Formula & Symmetry & Case & Theory & Remark & Result \\
\hline
monoclinic HfO2 & P21/c, No. 14 & interstitial molybdenum atom (Mo_{i}), total spin moment of 0 μB in the +6 charge state and 1 μB in the +5 charge state & r2SCAN & an unsure charge correction; one charge would lose its carrier to a band; the host also self-traps holes; such energies were too low in their lab check & vertical optical ionization energy, hole to the valence band, initial charge state +6 0.64 eV \\
beta-Si3N4 & P63/m, No. 176 & hydrogen–boron defect pair (H_{i}–B_{Si}), M_tot = 0 μ_B at q = 0, M_tot = 1 μ_B at q = -1, metastable state at q = 0 & HSE06 & a lower electronic state was found; one charge is never the lowest (negative U); such energies were too low in their lab check & Franck-Condon photoionization energy for electron release from charge -1 5.69 eV; vertical luminescence energy for valence-band hole capture, initial defect charge -1 0.08 eV \\
4H-SiC & - & interstitial boron atom (B_{i}), total spin moment of 1 μB in the 0 charge state and 0 μB in the -1 charge state & DD-r2SCAN & one charge is never the lowest (negative U); such values missed their lab check & Franck-Condon photoionization energy for electron release from charge -1 1.79 eV; vertical luminescence energy for valence-band hole capture, initial defect charge -1 1.71 eV; vertical optical ionization energy, hole to the valence band, initial charge state 0 3.46 eV \\
quartz (SiO2) & P3221, No. 154 & silicon-site iridium (Ir_{Si}), M_tot = 1 μ_B at q = -2, M_tot = 2 μ_B at q = -3, metastable state at q = -2 & HSE06 & the spin is unsure; a lower electronic state was found; an unsure charge correction; such energies were too low in their lab check & Franck-Condon photoionization energy for electron release from charge -3 2.54 eV; vertical luminescence energy for valence-band hole capture, initial defect charge -3 5.28 eV \\